Calculated properties

compound & space group & case & method & remark & result & experimental value \\
\hline
Ta₂Sn & I4/mmm & - & PBEsol & - & ΘD (elastic) 315.2 K & - \\
SrNi₂B₂N & I4/mmm & - & HSE06 & - & calculated bandgap 0.00 eV & - \\
HfAu4Zn3 & P4/mmm & - & PBEsol & - & lowest q = 0 optical phonon frequency ν_opt (minus sign if imaginary) 38.70 cm-1 & - \\
NbCo₄Al & F4̄3m & -1.5% [001] uniaxial strain & HSE06 & - & V/N 11.7 A^3/atom & - \\
Mg₄SSeTe₂ & Amm2 & - & r2SCAN & - & ΔHf -1.27 eV atom⁻¹ & - \\
ScGaAl₂N₄ & Pmm2 & under biaxial strain of +4.5% in the (001) plane, other dimensions fixed & vdW-DF2 & - & energy difference ΔE with respect to the unstrained lattice 48.57 meV per atom; mean in-plane stress (negative in compression) 12.91 GPa & - \\
BaGa₂H₆ & R3m & - & r²SCAN+D3(BJ) & - & V/N 16.0 A^3/atom & - \\
ScAuIn & F4̄3m & - & LAK & - & ΔHf -0.60 eV atom⁻¹ & - \\
ordered Sn₀.₅Ge₂.₅C & R3m & (0001) in-plane biaxial strain of -1.5% & r2SCAN & - & lattice constant a 3.677 Å; length of lattice vector c 37.45 Å; density ρ 5.748 g cm⁻³; mean distance to the closest neighbouring atom 2.119 Å; shortest C nearest-neighbour distance 1.546 Å; longest C bond length in the first coordination shell 1.546 Å & - \\
Ag₂VPO₆ & C2/m & (010) in-plane biaxial strain of -1% & DD-r²SCANH & - & calculated minimum direct energy gap 3.817 eV & - \\
GeSbSe3 & R-3 & - & SevenNet-0+D3(BJ) (machine-learned potential) & - & V/N 25.7 A^3/atom & - \\
InGaAl4P2Sb4 & Cm & - & PBEsol & without LO-TO splitting & highest optical phonon frequency at Γ 423 cm-1 & - \\
ζ′-Au₅Sn & - & - & HSE06 & - & calculated bandgap 0.00 eV & band gap = 0 eV (a metal, no gap) \\
Pd3PtIn4 & Pm & - & GAM & doubtful: it includes the strain energy of another functional's geometry & ΔHf -0.44 eV atom⁻¹ & - \\
Pb₂MnTeO₆ & Fm3̄m & lattice fixed to that of Ba₂MnTeO₆ & HSE06 & - & lowest q = 0 optical phonon frequency ν_opt (minus sign if imaginary) -143.6 cm-1 & - \\
2H-TaSe2 & P63/mmc & -0.8% uniaxial strain along [1-100] & TM & - & density of states within about 0.2 eV of the Fermi energy 0.801 states/eV per atom & - \\